DFT results

Lu1 O9 Ta3 in P21/m, No. 11
functional: BSE on r²SCAN
linear dichroism at the O 1s absorption edge: 2.04 Mb
BSE depth of the lowest-energy O K-edge XAS peak below the CBM: 0.8 eV

MnB4 in Pnnm
functional: DFT-r2SCAN
enthalpy of formation: -0.23 eV/atom

Ca2 Mn3 O8 in C2/m, No. 12, temperature: 300
functional: Boltzmann equation in the hybrid HSE06
remark: without scattering by spins
mean phonon thermal conductivity at 300 K from Boltzmann transport with the HSE06 hybrid functional: 16.51 W/m·K
phonon thermal conductivity κ_ph at 300 K in the direction of poorest heat conduction, calculated with HSE06: 11.81 W/m·K
HSE06 anisotropy ratio (max/min) of the lattice thermal conductivity at 300 K: 1.74

Bi1 Nb1 Ti2 in P4/mmm, No. 123
functional: DFT-r2SCAN
Fermi velocity: 3.83 10⁵ m/s
ω_p (E ∥ a): 3.44 eV
Drude plasma frequency for E ∥ b: 3.44 eV
c-axis plasma energy ħω_p: 4.60 eV

half-Heusler TiPdSn
functional: r²SCAN+rVV10
net magnetization: 0.00 μB/atom

CuZn3InS5 in C2221
functional: r²SCANh
theoretical min. direct gap: 2.06 eV
theoretical band gap with SOC: 2.05 eV
mass per unit volume: 4.39 g/cm³
energy above the convex hull of competing phases: 4 meV/atom

Cu1 O3 Ta1 in C2/m, No. 12
functional: HSE06, on the structure from r²SCANh, of the electrons alone, at long wavelengths
refractive index n (HSE06): 2.060
HSE06-calculated refractive-index anisotropy Δn: 0.125

Cd2 La1 Pd1 in Cmcm, No. 63, (010)-oriented surface
functional: r²SCAN+rVV10
surface energy σ: 1.26 J m⁻²

cubic SrMoO3 in Pm-3m
functional: Meep, on r²SCAN
dense-line contrast of the mask: 100 %
mask-induced best-focus difference between two pitches: 13.3 nm

Cd3 Mn1 Te4 in I-42m, No. 121, temperature: 300, mass of: Cd, mass: 24.3
functional: Boltzmann equation in r²SCAN, with Cd's mass set to 24.3
mean relative phonon linewidth at 300 K (BTE, r2SCAN, one element's mass changed): 1.64 %
off-diagonal share of the phonon thermal conductivity at 300 K from r2SCAN Boltzmann transport with one atomic species assigned a different mass: 1.76 %
four-phonon contribution to the total scattering rate of heat-carrying phonons at 300 K with one element's mass modified (BTE, r2SCAN): 26.3 %
phonon MFP at 50% κ_L accumulation at 300 K from the r2SCAN BTE with the atomic mass of one element modified: 221.2 nm

Hf1 Zn4 in Imma, No. 74
functional: DFT-r2SCAN
enthalpy of formation: -0.18 eV/atom

Ca1 O6 Pb2 Sr1 in Pmc21, No. 26
functional: DFT-HSE06
theoretical energy band gap: 1.55 eV

N5 Zr8 in R-3m, No. 166
functional: DFT-r2SCAN
theoretical energy band gap: 0.00 eV

N1 Sc1 Zr1 in P-6m2, No. 187
functional: DFT-r2SCAN
G-modulus: 68 GPa
E: 172 GPa

Al1 Ca2 Ge1 in Amm2, No. 38
functional: DFT-r2SCAN
bulk modulus K: 45 GPa

Li2Ca3Zn2P4 in P-3m1
functional: the Bethe-Salpeter equation for an X-ray absorption spectrum (on r²SCAN's bands)
remark: at one of P's 2 sites
X-ray absorption cross section at the first maximum of the phosphorus K edge from the Bethe–Salpeter equation: 0.23 Mb

stannite Cu2ZnSiTe4 in I-42m, No. 121, temperature: 300, grain: 1, mass of: Te, mass: 31.0
functional: Boltzmann equation in r²SCAN, with Te's mass set to 31
orientationally averaged lattice thermal conductivity κ_lat with boundary scattering in 1 nm grains and the mass of one element changed (r²SCAN-BTE, T = 300 K): 0.35 W/m·K

Sn5Se7 in C2/m
functional: Boltzmann equation in the hybrid HSE06+D3
remark: without scattering by electrons
max/min LTC anisotropy at 300 K (DFT-HSE06 + BTE): 2.83
HSE06 Boltzmann-transport lattice thermal conductivity κ_l along the poorest-conducting direction at 300 K: 0.62 W/m·K
average lattice thermal conductivity at 300 K (HSE06): 1 W/m·K

Cu5 In1 in P-62m, No. 189, (11-20)-oriented surface
functional: DFT-r2SCAN
surface energy σ: 1.24 J m⁻²

In2 Mg1 Sr1 in Pnma, No. 62, (001)-oriented surface
functional: r²SCAN+rVV10
work function: 2.92 eV

Sc1 Sn4 Tc1 in I4/mcm, No. 140
functional: DFT-r2SCAN
ratio of the second-largest to the largest principal plasma energy: 0.63
planar-surface α_s: 45 %
daylight transmittance at a film thickness of 200 nm: 0.00 %
−Re(ε)/Im(ε) at a wavelength of 555 nm: 0.00
R at 555 nm: 57 %
difference in %R between polarizations (λ = 555 nm): 7 points

Ge1 O4 Si1 in P3121, No. 152, temperature: 300
functional: Boltzmann equation in r²SCAN
mean phonon thermal conductivity at 300 K calculated with the r2SCAN functional: 6.34 W/m·K
smallest eigenvalue of the κ_L tensor at 300 K (r2SCAN-BTE): 4.82 W/m·K
lattice thermal conductivity anisotropy ratio κ_max/κ_min at 300 K (BTE, r2SCAN): 1.95
average phonon linewidth-to-frequency ratio at 300 K from the Boltzmann transport equation with r2SCAN: 1.60 %
proportion of κ_L due to wave-like phonon tunnelling at 300 K (Boltzmann equation, r2SCAN): 6.00 %

Mo3 Si3 W2 in Ibam, No. 72, (121)-oriented surface
functional: DFT-r2SCAN
surface energy σ: 2.49 J m⁻²

In1 P1
functional: DFT-r2SCAN
theoretical energy band gap: 1.03 eV
experiment: band gap = 1.35 eV (sphalerite, at Γ)